DFT results

formula & space group & system & theory & remark & energy of formation [eV per atom] & measured \\
\hline
Cd2Hg3SeTe4 & Imm2 & - & PBE+D3(BJ) & doubtful: it includes the strain energy of another functional's geometry & -0.22 & - \\
ordered In$_{0.5}$Ga$_{0.25}$Al$_{0.25}$As & Pmm2, #25 & - & r2SCAN & doubtful: it includes the strain energy of another functional's geometry & -0.45 & - \\
Sb$_3$GaSe$_4$Te$_2$ & Cm, #8 & - & PET-MAD-S 1.6 (machine-learned potential) & doubtful: it includes the strain energy of another functional's geometry & -0.26 & - \\
ordered MoSe$_{1.5}$S$_{0.5}$ & - & ultrathin sheet & PBE & doubtful: it includes the strain energy of another functional's geometry & -0.71 & - \\
WMoSi4 & Cmmm & - & r2SCAN & - & -0.39 & - \\
Zn$_2$CdSb$_2$P$_4$ & P$\bar{4}$2m, #111 & - & PBE & - & 0.17 & - \\
ordered In$_{0.8}$Ga$_{0.2}$As$_{0.4}$Sb$_{0.6}$ & Cm, #8 & - & r2SCAN & - & -0.27 & - \\
HfTaNbC$_3$ (hafnium tantalum niobium carbide) & P3m1, #156 & - & PBEsol & - & -0.80 & - \\
WMo2 & Cmcm & - & PET-OMAD-S (machine-learned potential) & - & 0.00 & - \\
zinc-blende AlAs & F$\bar{4}$3m, #216 & - & r2SCAN & doubtful: it includes the strain energy of another functional's geometry & -0.63 & formation enthalpy = -27.8 kcal/mol (298 K) \\
PbSiO$_4$ & Pmn2$_1$, #31 & - & PBE & doubtful: it includes the strain energy of another functional's geometry & -1.35 & - \\
NaCl-type HfC & - & - & PBE & doubtful: it includes the strain energy of another functional's geometry & -0.96 & formation enthalpy = -1.171 eV/atom (cubic, 298 K) \\
SnSiGeN$_4$ & Pm, #6 & - & r2SCAN & - & -0.30 & - \\
PbSi$_3$Ge$_4$ & P$\bar{4}$3m, #215 & - & PET-OMAD-S (machine-learned potential) & - & 0.14 & - \\
HfZrSe2Te2 & Pm & sheet, 1 layer & LDA & doubtful: it includes the strain energy of another functional's geometry & -1.05 & - \\
TaMoS$_4$ (tantalum molybdenum sulfide) & Cm, #8 & ultrathin sheet, 1-layer & PET-MAD-S 1.6 (machine-learned potential) & doubtful: it includes the strain energy of another functional's geometry & -1.10 & - \\